We ran HSE06 ΔSCF on r2SCAN+rVV10 geometries on a C atom (in a molecule with no bond to the surface; bonded to 3 H and C; one of 2 alike) of intact adsorbed acetylacetone (enol) on α-cristobalite SiO2(101) surface with 4.9 single silanol groups per nm² (coverage 0.61 per nm²) (remark: not checked against measurements) and found that its ΔBE(C 1s) vs. C bonded to 3 H and C in Hacac(g) (heavy neighbor at 1.50 Å) is -0.03 eV.
When a C atom (bonded to 3 H and C, and to Ru of the surface) of intact adsorbed acetylacetone (enol) on bare Ru(0001) (coverage 0.99 per nm²) is calculated with PBEsol ΔSCF on r2SCAN+rVV10 geometries (remark: not checked against measurements), the core-level C 1s binding-energy shift (relative to C bonded to 3 H and C in gaseous Hacac, 1.50 Å from its heavy neighbour, after adding the adsorbate-free surface's work function) is -0.74 eV.
When a C atom (in C5H5Ru; bonded to H, 2 C and Ru; one of 5 alike) of the adsorbed product of the step Si-H* + RuCp2 → Si-Ru(C5H5)* + CpH on Si(100)-(2×1), with one H on each dimer atom (coverage 0.85 per nm²) is calculated with r2SCAN ΔSCF on r2SCAN+rVV10 geometries (remark: not checked against measurements; the product may have lower forms; less sure, as electrons probably drifted into a level that the hole pulls down), the core-level C 1s binding-energy shift (relative to C bonded to H, 2 C and Ru in gaseous RuCp2) is -0.34 eV and the final-state (screening) part of the C 1s shift (relative to C bonded to H, 2 C and Ru in gaseous RuCp2) is -1.79 eV.
We ran RPBE ΔSCF on r2SCAN+rVV10 geometries on a C atom (bonded to 3 C and Ru; one of 3 alike) of intact adsorbed (2,4-dimethylpentadienyl)(ethylcyclopentadienyl)ruthenium on bare RuAl (110) substrate (coverage 1.00 per nm²) (remark: not checked against measurements; partly dissociated, with a bond stretched by over 18%) and found that its core-level C 1s binding-energy shift (relative to C bonded to 3 C and Ru in gaseous Ru(EtCp)(dmpd), 1.43, 1.43, 1.50 and 2.15 Å from its heavy neighbours, after adding the adsorbate-free surface's work function) is -1.14 eV.
We ran r2SCAN ΔSCF on the N_C–V_C center in 4H-SiC (4H polytype, charge -1, on the C site with 4 Si at 1.89 Å and the C site with 4 Si at 1.88 to 1.90 Å, atom: C with 4 Si at 1.84 to 1.89 Å, 3.2 Å from the defect) (remark: such values missed their lab check) and found that its C 1s XPS chemical shift vs. the equivalent site in the defect-free crystal is -0.66 eV, its C 1s BE shift referenced to the mean over C sites in the pristine host is -0.63 eV, its initial-state C 1s binding-energy shift with respect to the corresponding site in the pristine crystal is -0.63 eV and its final-state term of the C 1s CLS (referenced to the equivalent site in the defect-free bulk) is -0.03 eV.
We ran r2SCAN ΔSCF on r2SCAN+rVV10 geometries on a C atom (in C6H18HfN3; bonded to 3 H and N; one of 6 alike) of the adsorbed product of the step N-H* + Hf(NMe2)4 → N-Hf(NMe2)3* + HNMe2 on aminated monoclinic HfO2(001) (bridging NH2: 3.8 nm⁻², bridging OH: 3.8 nm⁻²) (coverage 0.95 per nm²) (remark: not checked against measurements; the surface is metastable, as it has a lower form; the product may have lower forms) and found that its C 1s ΔBE (ref.: C bound to 3 H and 1 N in gaseous Hf[N(CH3)2]4) is -1.23 eV, its initial-state C 1s binding energy shift (vs. C bound to 3 H and N in gaseous TDMAH) is -0.08 eV and its core-hole screening contribution to the C 1s core-level shift with respect to C bound to 3 H and N in gas-phase TDMAH is -1.15 eV.
We ran r2SCAN ΔSCF on HSE06 geometries on a C atom (bonded to 4 Si at 1.79 to 1.86 Å; 2.7 Å from the defect's centre; 1.6 Å into the 4H-SiC from the interface at the Si face (0001) of 4H-SiC) at interstitial H (charge 0; spin moment 1 μB; 0.6 Å into the amorphous SiO2 from the interface at the Si face (0001) of 4H-SiC) in a stack of SiO2 on the polar faces of 4H-SiC (remark: atoms' shifts narrowly missed their lab check; one small model of the interface; the mean of any spin-split line) and found that its C 1s binding energy minus its average over interior sites of the 4H-SiC without the defect is -0.68 eV.
We ran PBEsol ΔSCF on r2SCAN+rVV10 geometries on a C atom (in C2H5Zn; bonded to 2 H, C and Zn) of the adsorbed product of the step O-H* + ZnEt2 → O-ZnEt* + C2H6 on amorphous InGaZnO4 bearing 6.9 OH groups per square nanometer (coverage 0.86 per nm²) (remark: not checked against measurements; one small patch, and a learned potential made the glass; the surface is metastable, as it has a lower form; the product may have lower forms) and found that its core-level C 1s binding-energy shift (relative to C bonded to 2 H, C and Zn in gaseous ZnEt2) is -0.84 eV.
We ran r2SCAN ΔSCF on r2SCAN+rVV10 geometries on a C atom (bonded to 2 O and C, and to W of the surface) of intact adsorbed EtCOOH on bare W(110) (coverage 0.88 per nm²) (remark: not checked against measurements) and found that its C 1s core-level shift vs. C bonded to 2 O and C in gaseous propanoic acid (adsorbate-free surface work function added) is -3.62 eV, its initial-state part of the C 1s shift (relative to C bonded to 2 O and C in gaseous EtCOOH, after adding the adsorbate-free surface's work function) is 0.19 eV and its final-state (screening) part of the C 1s shift (relative to C bonded to 2 O and C in gaseous EtCOOH, after adding the adsorbate-free surface's work function) is -3.81 eV.
When a C atom (bonded to 2 H, N and C) of intact adsorbed HNEtMe on bare NiAl (110) substrate (coverage 1.08 per nm²) is calculated with PBEsol ΔSCF on r2SCAN+rVV10 geometries (remark: not checked against measurements; the hole is probably overscreened in this small cell), the core-level C 1s binding-energy shift (relative to C bonded to 2 H, N and C in gaseous HNEtMe, after adding the adsorbate-free surface's work function) is -0.51 eV.
We ran r2SCAN ΔSCF on r2SCAN+rVV10 geometries on a C atom (in CHF2; bonded to H and 2 F, and to N of the surface) of reacted CF2 (turned into CHF2 (with H from the slab, on N)) on AlN(0001), with NH2 on three in four of the top Al atoms and NH3 on the rest (coverage 1.00 per nm²) (remark: not checked against measurements; the slab has an unscreened polarization field; other products may be lower) and found that its C 1s XPS peak shift in binding energy, referenced to C with 2 bonded F neighbours in CF2 vapour is -4.44 eV, its initial-state term of ΔEB(C 1s) relative to C attached to 2 F in CF2 gas is -1.65 eV and its final-state component ΔE_final of the C 1s shift from C bonded to 2 F in CF2 gas is -2.79 eV.
We ran r2SCAN ΔSCF on r2SCAN+rVV10 geometries on a C atom (in CH3; bonded to 3 H, and to 2 Ir of the surface) of reacted BMe3 (split into C2H6B (on Ir) and CH3 (on Ir)) on pristine Ir(111) (coverage 0.98 per nm²) (remark: not checked against measurements; other products may be lower) and found that its core-level C 1s binding-energy shift (relative to C bonded to 3 H and B in gaseous BMe3, after adding the adsorbate-free surface's work function) is -0.34 eV, its initial-state part of the C 1s shift (relative to C bonded to 3 H and B in gaseous BMe3, after adding the adsorbate-free surface's work function) is 3.32 eV and its final-state (screening) part of the C 1s shift (relative to C bonded to 3 H and B in gaseous BMe3, after adding the adsorbate-free surface's work function) is -3.66 eV.
When a C atom (in C8H10O2Ru; bonded to 2 H, C and Ru; one of 2 alike) of the adsorbed product of the step Ru(dmbd)(CO)3 → Ru(dmbd)(CO)2* + CO* (dmbd = 2,3-dimethylbutadiene) on pristine Rh(111) (coverage 1.01 per nm²) is calculated with PBEsol ΔSCF on r2SCAN+rVV10 geometries (remark: not checked against measurements; the product may have lower forms; a charge-transfer final state, so the main line may lie higher), the core-level C 1s binding-energy shift (relative to C bonded to 2 H, C and Ru in gaseous Ru(dmbd)(CO)3, after adding the adsorbate-free surface's work function) is -1.27 eV.
When a C atom (bonded to 3 H and C; one of 3 alike) of intact adsorbed (2,4-dimethylpentadienyl)(ethylcyclopentadienyl)ruthenium on pristine Mo(110) (coverage 0.89 per nm²) is calculated with PBEsol ΔSCF on r2SCAN+rVV10 geometries (remark: not checked against measurements; partly dissociated, with a bond stretched by over 18%; the hole is probably overscreened in this small cell; a charge-transfer final state, so the main line may lie higher), the core-level C 1s binding-energy shift (relative to C bonded to 3 H and C in gaseous Ru(EtCp)(dmpd), 1.52 Å from its heavy neighbour, after adding the adsorbate-free surface's work function) is 0.35 eV.
When a C atom (in C8H24N4Ta; bonded to 3 H and N; one of 8 alike) of reacted Ta(NMe2)5 (split into C8H24N4Ta (on Co and Si) and C2H6N (on Si)) on clean Si-Co-Si trilayer-terminated CoSi2(111) (coverage 0.91 per nm²) is calculated with r2SCAN ΔSCF on r2SCAN+rVV10 geometries (remark: not checked against measurements; other products may be lower), the C 1s XPS chemical shift vs. C bonded to 3 H and N in gas-phase Ta[N(CH3)2]5 (adsorbate-free surface work function added) is -0.27 eV, the initial-state part of the C 1s shift (relative to C bonded to 3 H and N in gaseous Ta(NMe2)5, after adding the adsorbate-free surface's work function) is 1.70 eV and the final-state (screening) part of the C 1s shift (relative to C bonded to 3 H and N in gaseous Ta(NMe2)5, after adding the adsorbate-free surface's work function) is -1.97 eV.
When a C atom (bonded to 2 H, N and C; one of 4 alike) of intact adsorbed SiH2(NEt2)2 on bare C54-TiSi2(001) (coverage 0.64 per nm²) is calculated with RPBE ΔSCF on r2SCAN+rVV10 geometries (remark: not checked against measurements; the thin slab distorts; the surface is metastable, as it has a lower form; partly dissociated, with a bond stretched by over 18%), the core-level C 1s binding-energy shift (relative to C bonded to 2 H, N and C in gaseous SiH2(NEt2)2, after adding the adsorbate-free surface's work function) is -1.84 eV.